{"compound": "Hf2TaWN2", "space_group": "P4mm", "method": "r2SCAN+SOC", "density of states within about 0.2 eV of the Fermi level [states/eV per atom]": 0.767}
{"compound": "hcp La", "space_group": "P63/mmc", "system": "(10-10)-plane biaxial strain: -2.25%, cell clamped out of plane", "method": "PBEsol", "density of states within about 0.2 eV of the Fermi level [states/eV per atom]": 1.710, "Drude plasma energy (mean over directions) [eV]": 5.580, "resistivity times mean free path, ρλ (mean over directions) [10⁻¹⁶ Ω m²]": 7.793, "energy relative to the unstrained cell [meV/atom]": 8.031, "mean in-plane stress, positive in tension [GPa]": -1.643}
{"compound": "SnH2", "space_group": "I4/mmm", "method": "r2SCAN", "density of states within about 0.2 eV of the Fermi level [states/eV per atom]": 0.214, "mean Fermi velocity [10⁵ m/s]": 10.76}
{"compound": "hcp Hf", "space_group": "P63/mmc", "system": "+1.5% shear strain between [0001] and [11-20]", "method": "PBE", "density of states within about 0.2 eV of the Fermi level [states/eV per atom]": 0.796, "mean Fermi velocity [10⁵ m/s]": 3.936, "energy relative to the unstrained cell [meV/atom]": 0.915, "shear stress [GPa]": 0.845}